Simulation summary

Cl_O in amorphous Ga-Zn oxide (Ga:Zn = 1:5), at an O site originally bonded to Ga at 1.80 Å, Ga at 1.82 Å, Zn at 1.96 Å, Fermi level at the conduction band minimum, against ½Cl2 and ½O2
functional: HSE06 hybrid DFT
remark: a learned potential made the glass; not checked against measurements; one site in one model
formation energy of the defect in the +1 charge state: 3.06 eV

the aqueous cleavage of the Hf-O bond of Hf(OH)3-OHf(OH)3 (a cluster model of HfO2) by HF2⁻, 3 further explicit waters, etchant at 1 mol/L, an alternative to the lowest path found, a path on which the metal first binds the new group
functional: ωB97M-V/C-PCM//B3LYP-D4
remark: this method missed its lab check; the metal has fewer neighbors than in many solids, so may react far more easily than its film; the metal may hold too few waters; ωB97M-V's barriers on metals are below measured ones; forms with a further bridge, which can be much lower, were left out
ΔG‡(25 °C, largest rise from reactants or any earlier minimum): 54.0 kJ/mol

aqueous cleavage of the Si-O bond of Si(OH)3-OH by H2O2 (keeping its O-O bond), 3 further explicit waters, etchant at 1 mol/L, associative path
functional: r2SCAN-D4/SMD//B3LYP-D4
remark: this method missed its lab check; the change with temperature is unreliable
log10(k$_{Eyring}$/s⁻¹) per bond at 80 °C with 1 mol/L etchant: 2.3

reaction Al(acac)(CH3)2* → Al(acac)(CH3)* + CH3* on Al-terminated θ-CuAl2(001), acac: acetylacetonate
functional: RPBE//rev-vdW-DF2
remark: this method puts whole depositions too far uphill
reaction energy at infinite separation of the adsorbed species: -0.32 eV

elementary step SiH$_{2}$F$_{2}$* → SiH$_{2}$F* + F* on the Si-terminated (011) surface of MnP-type RhSi (axes b < a < c)
functional: harmonic transition-state theory on RPBE//rev-vdW-DF2
remark: further bonds break past the saddle
log10 k$_{fwd}$ (s⁻¹) at 200 °C: 8.2
log10 k$_{fwd}$ (s⁻¹) at 300 °C: 9.0
log10 k$_{fwd}$ (s⁻¹) at 400 °C: 9.5
log10 of the backward rate constant in site⁻¹ s⁻¹ at 300 °C and unit coverages: 1.5
log10 of the reaction probability per incident gas molecule at 300 °C: -7.9

low-density a-InGaZnO$_{4}$ model with ρ = 5.53 g·cm⁻³, In atom (with a share of the trapped electrons; neighbours O at 2.17, 2.22, 2.23 and 2.27 Å; nearest metal Ga at 2.73 Å; 1.53 Å from the defect) at an O vacancy (charge 0; the missing O was bonded to 2 In and 1 Ga; nearest metals In at 1.5 Å, Ga at 1.7 Å, In at 2.5 Å, Zn at 3.2 Å and In at 3.5 Å)
functional: HSE06 on r2SCAN geometries
remark: such values missed their lab check, which had only other elements; a learned potential made the glass
¹¹⁵In quadrupolar coupling constant C_Q: -174 MHz
asymmetry parameter η of the electric field gradient tensor: 0.48

pristine TiN(100), ordered monolayer of the amine C18H39N (R-NH2 → RNH2*, R = octadecyl), 4.48 molecules per nm², 2 per cell
functional: r2SCAN+rVV10 on rev-vdW-DF2 geometries
remark: this kind of calculation missed its lab check; such changes were mostly too negative
work-function modification Δϕ due to the coating: -1.84 eV

Y-doped tetragonal ZrO$_{2}$ (P42/nmc, 6.25% cation substitution, 1.56% of O sites vacant for charge compensation) with dopants sequentially filling adjacent cation planes perpendicular to the b axis of the polar phase, stress-free, Zr30Y2O63 cell
functional: r2SCAN+rVV10
remark: not checked against measurements
VRH bulk modulus: 193 GPa
Hill-averaged shear modulus: 70 GPa

an isolated pair of neutral O and Cl atoms, lowest electronic state found, relative to the separate atoms
functional: scalar-relativistic CCSD(T)
remark: not checked against measurements
E$_{int}$ at R = 0.8 Å: 68.54 eV
E$_{int}$ at R = 0.9 Å: 35.85 eV
E$_{int}$ at R = 1 Å: 17.65 eV
E$_{int}$ at R = 1.1 Å: 7.592 eV
E$_{int}$ at R = 1.2 Å: 2.143 eV
E$_{int}$ at R = 1.3 Å: -0.698 eV

cubic BAs [F-43m], As on B's site, in its lowest form at each charge
functional: DD-r2SCAN
remark: not checked against measurements
(1+/2+) level relative to the valence band maximum: 0.77 eV
pressure coefficient of ε(+2/+1) − E$_{V}$: 4 meV/GPa
pressure dependence of the (+2/+1) level depth below E$_{C}$, d(E$_{C}$ − E$_{T}$)/dP: -10 meV/GPa

gaseous BF3(PMe3)⁺, doublet, in loosely held pieces, cation of: trifluoro(trimethylphosphine)boron
functional: ωB97X-D3(BJ)
zero point energy (ZPE): 3.436 eV

amorphous indium-zinc oxide (5:1 In:Zn), In atom (neighbours O at 2.01, 2.14, 2.19 and 2.25 Å; H at 1.83 Å; nearest metal In at 3.22 Å; 1.83 Å from the defect) at an O vacancy holding one H (charge +1; as H on metal; the missing O was bonded to 3 In and 1 Zn; nearest metals In at 2.0 Å, Zn at 2.5 Å, In at 2.6 Å, In at 2.8 Å and In at 3.0 Å)
functional: HSE06 ΔSCF on r2SCAN geometries
remark: not checked against measurements; a learned potential made the glass; without the cell's charged background, about 0.2 eV higher per unit of positive charge
E$_{B}$(In 3d) − ⟨E$_{B}$(In 3d, defect-free film)⟩: 0.45 eV

amorphous Si$_{3}$N$_{4}$, surface groups: 4.3 NH$_{2}$/nm² + 4.3 NH/nm², reaction C6H5S* + H2O → PhSH + OH* at a full inhibitor layer of benzenethiol (bound by PhSH + NH2* → C6H5S* + NH3; 3.4 per nm²), 1.16 nm² cell, gas at 10 Pa
functional: transition-state theory on HSE06-D3(BJ)//r2SCAN+rVV10
remark: r2SCAN+rVV10 missed its lab check on layers' densities and losses; its edge-sharing tetrahedra may be unusually reactive; one patch of a glass that a learned potential made; the loss may only thin the layer; the slab has a lower form
log10(net TOF / s⁻¹) at 150 °C, without competing reactions: -11.9
log10(net TOF / s⁻¹) at 250 °C, without competing reactions: -9.5
log10(net TOF / s⁻¹) at 350 °C, without competing reactions: -7.8
log10(net TOF / s⁻¹) at 450 °C, without competing reactions: -6.6

amorphous indium-gallium oxide (1:1 In:Ga), Ga atom (neighbours O at 1.84, 1.84 and 1.87 Å; H at 1.55 Å; nearest metal Ga at 3.11 Å; 1.55 Å from the defect) at interstitial H (charge -1; as H on metal; nearest metals Ga at 1.5 Å, In at 1.9 Å, In at 3.1 Å, Ga at 3.2 Å and Ga at 3.2 Å)
functional: r2SCAN meta-GGA
remark: such values missed their lab check; a learned potential made the glass; usually not the lowest form at this charge
gallium-71 quadrupolar coupling C_Q: -12.6 MHz
asymmetry parameter η of the electric field gradient tensor: 0.88

low quartz (silica), ($\mathrm{Na_{i}}$ + $\mathrm{C_{Si}}$) complex, charge 0, C1 symmetry, local vibrational mode: the highest of 2, mainly a stretch of O-C
functional: r2SCAN meta-GGA
remark: its lab check passed, but had no case like this
change in harmonic wavenumber when the defect's carbon-12 atom is replaced by carbon-13: -20.8 cm-1
harmonic wavenumber shift Δν for ¹⁸O-for-¹⁶O substitution at one oxygen atom 1.32 Å from the defect's carbon: -32.0 cm-1

gaseous Ga(AsH3), name: (arsine)gallium
functional: CCSD(T)//ωB97X-D3(BJ)
remark: not checked against measurements
VIE: 5.49 eV
adiabatic ionization energy: 5.39 eV
electron affinity at the fixed neutral geometry: 0.28 eV
adiabatic EA: 0.41 eV
E(neutral) − E(anion) at the anion's equilibrium geometry: 0.46 eV

the 180° domain wall on (010) in polar orthorhombic (Pca21) Hf0.929Y0.036Nb0.036O2, with the tetragonal pattern reversed and the polar layers in register, which is locally Pbca, one random arrangement of 168 sites
functional: r2SCAN on r2SCAN+rVV10 geometries
remark: not checked against measurements; its three steps pass no Nb
mean barrier for the wall to move one step, held flat (with oxygen crossing the cation plane): 300 mJ/m²

bare amorphous HfO$_{2}$ surface, reaction [C2H6N]* + MoO2Cl2 → Cl* + [C2H6N]MoO2Cl at a full inhibitor layer of (dimethylamino)trimethylsilane (bound by SiMe3(NMe2) → SiC3H9* + C2H6N*; 0.8 per nm²), 1.19 nm² cell
functional: r2SCAN+rVV10
remark: not checked against measurements; from a constrained structure, not a true saddle; one patch of a glass that a learned potential made
saddle-point energy relative to the isolated reactants: -0.44 eV
transition-state energy relative to the adsorbed state: 1.18 eV

amorphous In-Ga-Zn oxide (In:Ga:Zn = 1:4:1), Ga atom (neighbours O at 1.82, 1.87, 1.88 and 1.88 Å; nearest metal Ga at 2.87 Å; 3.72 Å from the defect) at interstitial H (charge +1; as a hydroxyl; nearest metals In at 2.5 Å, In at 2.7 Å, Ga at 3.0 Å, In at 3.2 Å and In at 3.3 Å)
functional: HSE06 ΔSCF on r2SCAN geometries
remark: not checked against measurements; a learned potential made the glass; without the cell's charged background, about 0.2 eV higher per unit of positive charge
E$_{B}$(Ga 2p) − ⟨E$_{B}$(Ga 2p, defect-free film)⟩: 0.34 eV

pseudomorphic silver on the bare (100) face of cubic-phase TaN
functional: RPBE
remark: the same calculation in r2SCAN+rVV10 missed its lab check on wetting; depends on the slab's thickness, as the crystal is unstable; a soft, vacancy-free slab, unlike the real crystal; the slab's layers can slide, which moves energies by 0.2 eV
ΔE$_{f}$ (ML 1) per atom vs. unstrained bulk metal, negative for wetting: 0.32 eV
energy cost per atom of growing monolayer 2 from strain-free bulk metal: 0.00 eV
areal energy cost of depositing the first monolayer from the bulk metal (negative if favorable): 0.54 J/m^2
E$_{b}$ per atom at 1 ML vs. free atoms (positive = bound): 1.69 eV

a-InGaZnO (In:Ga:Zn = 1:2:1), In atom (with a share of the trapped electrons; neighbours O at 2.10, 2.30, 2.37 and 2.59 Å; nearest metal In at 2.76 Å; 1.81 Å from the defect) at an O vacancy (charge 0; the missing O was bonded to 3 In; nearest metals In at 1.8 Å, In at 2.0 Å, In at 2.6 Å, Ga at 3.4 Å and Ga at 4.0 Å)
functional: r2SCAN meta-GGA
remark: a learned potential made the glass; includes a lasting rearrangement of the glass
change in atomic-sphere s occupancy Δn$_{s}$ (same atom, with the defect minus without): 0.20

interstitial hydrogen near the interfaces of SiO$_{2}$ on the polar basal faces of 4H-SiC, 1.0 Å into the 4H-SiC from interface 1, the Si face, (0001), of 4H-SiC against SiO2, bonded to 1 C + 1 Si at charge +1, bonded to 3 Si at charge -1
functional: TASK
remark: one site in one model; a metastable level in HSE06; the same calculation in HSE06 missed its lab check
E(+1/0) − E$_{V}$ in terms of the 4H-SiC valence band edge: 2.27 eV

adsorbed HCl on bare Ru(0001), coverage 0.99 per nm², reacted: split into Cl (on Ru) and H (on Ru), 1 Cl-H bond opened
functional: RPBE
remark: the same calculation in r2SCAN+rVV10 missed its lab check; other products may be lower
adsorption energy of the reacted state relative to the gas-phase molecule (negative if exothermic): -1.74 eV

the aqueous equilibrium [SiO2(OH)2]²⁻ + C2H5NO2 + H2O ⇌ [Si(C2H4NO2)(OH)5]²⁻, ligand, in any protonation state: glycinate
functional: PBE0-D3(BJ)/SMD//B3LYP-D4 with no outer waters
remark: not checked against measurements, and ωB97M-V/SMD's mean absolute error on binding constants is 8.1 log units
log10 equilibrium constant (25 °C): -1.7

the aqueous cleavage of the Ti-N bond of TiF3-NH2 (a cluster model of the oxidised surface of a nitride of Ti) by F⁻, 3 further explicit waters, etchant at 1 mol/L, a path on which the metal first binds the new group
functional: r2SCAN-D4/SMD//B3LYP-D4
remark: this method missed its lab check; the metal has fewer neighbors than in many solids, so may react far more easily than its film; the metal may hold too few waters; ωB97M-V's barriers on metals are below measured ones
ΔG‡(25 °C, largest rise from reactants or any earlier minimum): 38.7 kJ/mol
log10(k$_{Eyring}$/s⁻¹) per bond at 25 °C with 1 mol/L etchant: 6.0

the reaction CCHOH* → CCHO* + H* on Ir(111)
functional: RPBE//rev-vdW-DF2
intrinsic activation energy of the surface step, from the adsorbed reactant: 0.53 eV

YAG (Y3Al5O12) [Ia-3d], Ti on Al's site, on the 16a site with 6 O neighbours at a mean 1.92 Å
functional: r2SCAN with HSE06 band edges
remark: less sure for a partly filled d or f shell; the carriers may be the host's own; a charge may not be stable; the host's gap may be too narrow; this method missed its lab check
(1-/0) level relative to the valence band maximum: 6.02 eV
(1-/0) level's depth below the conduction band minimum: 0.23 eV

gas-phase reaction Mo(NtBu)2H2 → Mo(NtBu)2H + H
functional: ωB97M-V//PBE0-D3(BJ)
remark: not checked against measurements
BDE_298: 301.2 kJ/mol
ΔG$_{r}$ at 298 K and 1 bar: 264 kJ/mol
ΔG$_{r}$ at 500 K and 1 bar: 239 kJ/mol
ΔG$_{r}$ at 700 K and 1 bar: 212 kJ/mol

wurtzite GaN with In on 8.33% of the cation sites, stress-free, one quasi-random Ga44In4N48 cell
functional: r2SCAN meta-GGA
remark: the same calculation in r2SCAN+rVV10 missed its lab check
high-frequency dielectric constant perpendicular to the c axis: 5.54
ε$_{∞}$ parallel to c: 5.71

amorphous gallium-zinc oxide (1:2 Ga:Zn), O atom (bonded to 1 Ga and 3 Zn at 1.84 to 2.20 Å), defect-free, quenched sample 1
functional: LAK on r2SCAN geometries
remark: such values missed their lab check; a learned potential made the glass; the sign means little, as η is near 1
¹⁷O quadrupole coupling constant (C_Q): 3.22 MHz

perovskite BaTiO3 with 1 Ge for Ti in 8 formula units, stress-free, space group R3m
functional: r2SCAN+rVV10
remark: not checked against measurements
effective CN of Ti atoms: 5.4
maximum displacement d$_{max}$ of Ti from its ideal site: 0.16 Å
mean Ge–X distance (X = bonded atom): 1.959 Å
min. Ge bond length: 1.936 Å
effective CN of Ge atoms: 6
maximum displacement d$_{max}$ of Ge from its ideal site: 0.06 Å

gas-phase DEA reaction AsCl$_{2}$(NCO) + e⁻ → AsCl(NCO) + Cl⁻
functional: CCSD(T)//ωB97X-D3(BJ)
remark: not checked against measurements
thermochemical threshold at 0 K: -0.36 eV